First-principles data

Compound & Space group & System & Theory & Remark & Ionization potential [eV] \\
\hline
CaMoO$_{4}$ (calcium molybdate) & #141 & (110) facet, 7.8 Å thick film & HSE06 & - & 8.70 \\
NaLiZnSe2 & C2/m & (110) surface, 7.6 Å film & r²SCAN & - & 5.49 \\
SrYAgSe3 & P21/m & (100) surface, 8.0 Å film & r²SCAN & - & 5.67 \\
RbK2OsO4 & I-4m2 & (100) surface, 6.3 Å thick film & WC & - & 2.67 \\
GeSbSe & C2/m & sheet, 1 layer & PBEsol+D3(BJ) & - & 4.57 \\
Zn5Se3Te2 & R3m & (11-20) surface, 8.2 Å film & r²SCAN & - & 5.70 \\
W2SeTe3 & - & sheet & PBEsol & doubtful & 4.68 \\
θ-aluminum oxide & - & (100) facet, 22.9 Å thick film & LDA & - & 7.03 \\
Ba$_{2}$OHI & #12 & (100) facet, 6.1 Å thick film & HSE06 & - & 5.56 \\
Li2TeI6 & R-3 & sheet, 1 layer & r²SCAN+rVV10+SOC & - & 6.46 \\
Cu$_{2}$MoSe$_{4}$ & #121 & 2D sheet, N = 4 layers & HSE12s & - & 5.97 \\
Pb3SSeTe & P21/m & (110) surface, 7.7 Å film & sX-LDA & - & 5.10 \\